When Te incorporated on the As sublattice (Te_As) in cubic indium monoarsenide [F-43m] (charge +1) is calculated with hybrid DFT (HSE06), the onsite force constant Φ_ii of the tellurium atom along any direction is 6.8 eV/Å².